At the RPBE on r²SCAN geometries level, one impact of a neutral 25 eV Ar atom on α-quartz SiO2(0001) with 9.7 geminal silanols per nm², after 9.7 exchanges per nm² of OH for F (incident along the normal, aimed at a point 0.1 Å from the highest Si atom, on a line that passes 0.91 Å from F 1.3 Å above the top and 0.10 Å from Si at the top, slab at 0 K, at the moment of the greatest force on the projectile) (remark: not checked against measurements; one trajectory, not a mean) shows an E_pot relative to the resting slab plus the isolated projectile of 7.13 eV.

At the r²SCAN+rVV10 on r²SCAN geometries level, one impact of a neutral 25 eV H atom on bare W(110) (incident along the normal, on a line that passes 0.87 Å from W at the top and 0.84 Å from W 2.1 Å below the top, slab at 0 K, at the moment of the greatest force on the projectile) (remark: not checked against measurements; one trajectory, not a mean; leaves out the loss to the electrons, which may be larger) shows an E_pot relative to the resting slab plus the isolated projectile of 20.89 eV.

At the r²SCAN+rVV10 on r²SCAN geometries level, one impact of a neutral 50 eV Ar atom on rearranged form of amorphous Si3N4 with F and NH (incident at 30° from the normal, on a line that passes 1.59 Å from H 1.0 Å below the top and 1.66 Å from N 1.8 Å below the top, slab at 0 K, at the moment of the greatest force on the projectile) (remark: not checked against measurements; one trajectory, not a mean; a learned potential made the glass) shows an E_pot relative to the resting slab plus the isolated projectile of 21.72 eV.

At the RPBE on r²SCAN geometries level, one impact of a neutral 5 eV H atom on clean monoclinic HfO2(-111) surface (incident along the normal, on a line that passes 0.80 Å from O 1.2 Å below the top and 1.59 Å from Hf 1.2 Å below the top, slab at 0 K, at the moment of the greatest force on the projectile) (remark: not checked against measurements; one trajectory, not a mean) shows an E_pot relative to the resting slab plus the isolated projectile of 4.31 eV.

At the PBEsol on r²SCAN geometries level, one impact of a neutral 25 eV Xe atom on bare TiN(100) (incident along the normal, on a line that passes 1.08 Å from N at the top and 1.12 Å from Ti 0.2 Å below the top, slab at 0 K, at the moment of the greatest force on the projectile) (remark: not checked against measurements; one trajectory, not a mean) shows an E_pot relative to the resting slab plus the isolated projectile of 9.97 eV.

At the r²SCAN level, one impact of a neutral 50 eV Ar atom on MoS2 monolayer (incident at 75° from the normal, on a line that passes 1.74 Å from S at the top and 1.81 Å from S at the top, slab at 0 K, at the moment of the greatest force on the projectile) (remark: not checked against measurements; one trajectory, not a mean) shows an E_pot relative to the resting slab plus the isolated projectile of 4.07 eV.

At the PBEsol on r²SCAN geometries level, one impact of a neutral 15 eV Ar atom on bare amorphous InGaZnO4 (incident along the normal, on a line that passes 0.86 Å from O 2.0 Å below the top and 1.02 Å from Zn 2.0 Å below the top, slab at 0 K, at the moment of the greatest force on the projectile) (remark: not checked against measurements; one trajectory, not a mean; a learned potential made the glass) shows an E_pot relative to the resting slab plus the isolated projectile of 8.70 eV.

At the PBEsol on r²SCAN geometries level, one impact of a neutral 5 eV O atom on monolayer of WSe2 (incident along the normal, on a line that passes 0.51 Å from Se at the top and 1.48 Å from W 1.7 Å below the top, slab at 0 K, at the moment of the greatest force on the projectile) (remark: not checked against measurements; one trajectory, not a mean) shows an E_pot relative to the resting slab plus the isolated projectile of 3.04 eV.